Simulation summary

crystal & case & method & remark & passivation reaction energy (negative if exothermic) exchanging atoms with O2 molecules and H2 molecules (Fermi level at mid-gap of 4H-SiC) [eV] & passivation energy using H2O, liberating 1/2 H2, negative when exothermic, with E_F at gap centre of 4H-SiC [eV] \\
\hline
Si dangling bond (backed by two C and one N) with added OH near the interface of nitrided SiO2 on 4H-SiC(11-20) & 0.7 Å into the 4H-SiC from interface 1 & HSE06 & one site in one model; the site was built around H, so may be tight; a lower structure may be missing; its depth differs with its charge; not checked against measurements & -5.11 & -2.49 \\